First-principles data

1. m-ZrO2 (010) slab in vacuum (P21/c, 6 cation layers), surface loading of 1 NH3 for every 27 Å² of each face: r2SCAN+rVV10 (remark: not checked against measurements) cation interlayer distance d_1,2, counted from the surface and averaged over the two sides of the slab 2.613 Å, cation interlayer distance d_2,3, counted from the surface and averaged over the two sides of the slab 2.626 Å, cation interlayer distance d_3,4, counted from the surface and averaged over the two sides of the slab 2.612 Å
2. slab model of the orthorhombic Pbcn HfO2 (101) surface (free-standing, 7 cation layers), Miller indices referred to a 4.9 × 5.7 × 5.2 Å cell, clean surface: r2SCAN+rVV10 (remark: not checked against measurements) interlayer spacing between cation layers 1 and 2 (numbered from the surface with the higher vacuum level) 1.217 Å, interlayer spacing between cation layers 2 and 3 (numbered from the surface with the higher vacuum level) 2.069 Å, interlayer spacing between cation layers 3 and 4 (numbered from the surface with the higher vacuum level) 1.717 Å, interlayer spacing between cation layers 4 and 5 (numbered from the surface with the higher vacuum level) 1.759 Å, interlayer spacing between cation layers 5 and 6 (numbered from the surface with the higher vacuum level) 1.981 Å, interlayer spacing between cation layers 6 and 7 (numbered from the surface with the higher vacuum level) 1.410 Å
3. m-Hf0.5Zr0.5O2 (001) slab in vacuum (P21/c, 6 cation layers), Hf and Zr on alternating planes, each surface covered with 2 HCl per 27 Å² cell: r2SCAN+rVV10 (remark: not checked against measurements; sensitive to the arrangement of H) interlayer spacing between cation layers 1 and 2 (numbered from the surface with the higher vacuum level) 2.637 Å, interlayer spacing between cation layers 2 and 3 (numbered from the surface with the higher vacuum level) 2.626 Å, interlayer spacing between cation layers 3 and 4 (numbered from the surface with the higher vacuum level) 2.625 Å, interlayer spacing between cation layers 4 and 5 (numbered from the surface with the higher vacuum level) 2.628 Å, interlayer spacing between cation layers 5 and 6 (numbered from the surface with the higher vacuum level) 2.635 Å